First-principles data

Calculations on the GaIn₃P₄ (110) surface (P4̄3m) with DFT-r2SCAN yield a surface formation energy of 0.74 J/m². Calculations on the Al₃Ti₄ (303̄1) surface (P6/mmm) with DFT-r2SCAN yield a surface formation energy of 2.07 J/m². As measured, LaZnAsO (P4/nmm) has an optical gap of 1.5 eV (direct allowed; weak absorption tail below 3 eV, assigned with bulk data and calculations, optical absorption). Calculations on ZrCuSiAs-type LaZnAsO (P4/nmm) with r²SCANh yield a computed minimum direct band gap of 1.41 eV, a bandgap calculated with spin–orbit coupling (SOC) of 1.31 eV, a calculated density of 6.44 g/cm3 and an energy relative to competing phases of -134 meV per atom. Calculations on Li2Ga7 (R3m) with DFT-HSE06 yield a computed Eg of 0.22 eV.